First-principles data

When the gas-phase reaction Ta(SiCl3)Cl4 → TaCl4 + SiCl3 is calculated with a collision-limit estimate on ωB97M(2)//PBE0-D3(BJ) (remark: not checked against measurements), the upper limit of log10 k∞ (k∞ in s⁻¹) at 200 °C is -2.0 and the upper limit of log10 k∞ (k∞ in s⁻¹) at 300 °C is 1.8.
We ran transition-state theory on RPBE//r2SCAN+rVV10 on the etch step (*Ge)2GeBr2 + HBr(g) → (*Ge)GeBr3 + *GeH (HBr breaking the Ge-Ge back bond; once the site has reacted with 1 HBr) on H-terminated Ge(111) (one H per surface Ge atom) (periodic slab with a lateral area of 1.25 nm²) (remark: r2SCAN+rVV10 missed its lab check on barriers) and found that its log10 of the forward rate per vacant site (s⁻¹) from the gas at a reactant partial pressure of 1 Torr and 25 °C is -27.9, its log10 of the forward rate per vacant site (s⁻¹) from the gas at a reactant partial pressure of 1 Torr and 250 °C is -14.5 and its log10 of the forward rate per vacant site (s⁻¹) from the gas at a reactant partial pressure of 1 Torr and 600 °C is -7.2.
When an O vacancy near the interface of Al2O3 on In-terminated InAs(001) (0.4 Å into the amorphous Al2O3 from interface 1, the upper cation-terminated (001) face of InAs against Al2O3) is calculated with HSE06 (remark: one site in one model; one charge is only metastable; includes a wider rearrangement of the stack; a lower structure may be missing; this method missed its lab check), the energy of the +2/+1 transition level relative to the valence-band edge of InAs is 0.74 eV and the energy of the +2/0 transition level relative to the valence-band edge of InAs is 0.67 eV.
When the reaction O-Cu(dmap)* + HCOOH → O-Cu(O2CH)* + Hdmap (co-reactant's ligand exchange; following O-H* + Cu(dmap)2 → O-Cu(dmap)* + Hdmap; the grafted Cu is bonded to one O and one OH of the surface; dmap = 1-dimethylamino-2-propoxo) on α-cristobalite SiO<sub>2</sub>(101) surface with a single-silanol density of 4.9 nm⁻² (1.63 nm² slab cell) is calculated with r2SCAN+rVV10 (remark: not checked against measurements; the reference surface relaxed to a lower form), the adsorption energy before reaction (negative if bound) is -0.91 eV and the ΔE<sub>rxn</sub> from the separated reactants to the separated products, at the most favourable site found is 0.86 eV.